Calculated properties

F/H-terminated GaN(10-10) (one F per surface Ga, one H per surface N), etch step *Ga + *NH2 + HF(g) → *Ga-F + NH3(g) (HF turning NH2 into NH3; once the site has reacted with 1 HF), 0.99 nm² surface cell by r2SCAN+rVV10 => d(Ga–F) of the new bond in the product 2.39 Å